ZnO (wurtzite, [V_O] = 2.08% of O sites, uncompensated), unstressed, Zn48O47 simulation cell, polarization switching of 48 f.u. along the lowest unconstrained path identified by r²SCAN+rVV10 -> VTS per cation 23.66 Å3, (c/a)_TS 1.606, calculated VBM–CBM gap (at the transition state) 1.66 eV
Y-doped layered hexagonal Al0.67Sc0.33N (8.33% of cation sites, layers held flat), film constrained in plane to the (0001) net of the wurtzite phase, equibiaxial strain +1%, alloy modeled by one Al28Sc16Y4N48 SQS by r²SCAN+rVV10 -> volume per cation 22.11 Å3, axial ratio c/a 1.347, mean in-plane stress (tensile positive) -16.7 GPa
polar orthorhombic (Pca21) Hf0.5Zr0.5O2 with Al on 3.12% of the cation sites and F on 1.56% of the anion sites, stress-free, one quasi-random Zr16Hf15AlO63F cell by r²SCAN+rVV10 -> volume per cation 33.44 Å3, mean polar off-site displacement of the anion sublattice from fluorite 0.271 Å
wurtzite AlN with Lu on 8.33% of the cation sites, (0001) film at 0% biaxial strain, one quasi-random Al44Lu4N48 cell by r²SCAN+rVV10 -> volume per cation 21.61 Å3, axial ratio c/a 1.587, mean internal coordinate u 0.3842, mean in-plane stress (tensile positive) 0.0 GPa
wurtzite Al0.67Sc0.33N with B on 8.33% of the cation sites, (0001) film at -1% biaxial strain, one quasi-random Al28Sc16B4N48 cell by r²SCAN+rVV10 -> volume per cation 22.26 Å3, axial ratio c/a 1.551, mean internal coordinate u 0.3979, mean in-plane stress (tensile positive) -3.0 GPa
Mg-substituted polar orthorhombic ZrO2 with Mg on 3.12% of cation sites and 1.56% of the O sites vacant to compensate it, in-plane cell vectors of the polar phase's (001) plane scaled by 0% biaxial strain, own orientation of lowest energy, one special quasi-random Zr31MgO63 cell by r²SCAN+rVV10 -> volume per cation 33.89 Å3, mean in-plane stress (tensile positive) 0.0 GPa
Mn-substituted polar orthorhombic Hf0.5Zr0.5O2 with Mn on 3.12% of cation sites and 1.56% of the O sites vacant to compensate it, cell relaxed to zero stress, single Zr16Hf15MnO63 SQS, all units switched together through Pbcm, oxygen penetrating the cation planes by r²SCAN+rVV10 -> VTS per cation 32.79 Å3, calculated VBM–CBM gap (at the transition state) 2.18 eV
orthorhombic Pbcn HfO2, coherent with the (011) plane of the polar phase at +2% biaxial strain, in its own most stable orientation by r²SCAN+rVV10 -> volume per cation 36.11 Å3, mean in-plane stress (tensile positive) -2.8 GPa
P42/nmc tetragonal ZrO2, Ba on 3.12% of cation sites, compensating O vacancies on 1.56% of O sites, in-plane cell vectors of the polar phase's (111) plane scaled by -3% biaxial strain, own orientation of lowest energy, one special quasi-random Zr31BaO63 cell by r²SCAN+rVV10 (remark: the tetragonal cell is distorted, and is tetragonal only on average) -> volume per cation 34.55 Å3, mean in-plane stress (tensile positive) -1.0 GPa
wz-AlN with a cation-site Gd concentration of 8.33%, film orientation (0001), -3% biaxial strain, Al44Gd4N48 simulation cell, one quasi-random structure by r²SCAN+rVV10 -> volume per cation 21.01 Å3, axial ratio c/a 1.671, mean internal coordinate u 0.3745, mean in-plane stress (tensile positive) -13.8 GPa
wz-GaN with a cation-site Yb concentration of 33.3%, 0 GPa, one Ga32Yb16N48 quasirandom supercell, spatially uniform +P to −P switching through P6_3/mmc by r²SCAN+rVV10 (remark: 4f levels left out) -> VTS per cation 25.21 Å3, (c/a)_TS 1.341, calculated VBM–CBM gap (at the transition state) 1.52 eV
zb-GaN:Sc with Sc on 25% of cation sites, stress-free, Ga36Sc12N48 SQS supercell, one configuration by r²SCAN+rVV10 -> volume per cation 24.07 Å3
yttrium-substituted ZrO2 in the polar oIII phase (Pca2_1, 12.5 cat.% dopant aggregated on neighboring cation sites, compensated by V_O on 3.12% of the O sublattice), Zr28Y4O62 supercell, cell shape and volume relaxed to zero stress by r²SCAN+rVV10 (remark: the polar phase is strongly distorted) -> volume per cation 34.51 Å3, mean polar off-site displacement of the anion sublattice from fluorite 0.207 Å
polar orthorhombic HfO2 whose cation sites are 6.25% Y and 3.12% Si, with 1.56% of the O sites vacant to compensate, zero stress, single Hf29Y2SiO63 SQS, homogeneous polarization switching via the tetragonal phase by r²SCAN+rVV10 -> VTS per cation 33.47 Å3, calculated VBM–CBM gap (at the transition state) 4.29 eV
HfO2 in the orthorhombic Pbcn structure with 12.5% Bi on the cation sublattice and 3.12% charge-compensating vacancies on the O sublattice, stress-free, Hf28Bi4O62 SQS supercell, one configuration by r²SCAN+rVV10 -> volume per cation 36.97 Å3
La,Ga-codoped t-ZrO2 (P42/nmc) with 6.25% La and 6.25% Ga on the cation sublattice and 3.12% of O sites vacant for charge compensation, stress-free, Zr28La2Ga2O62 SQS supercell, one configuration by r²SCAN+rVV10 -> volume per cation 34.12 Å3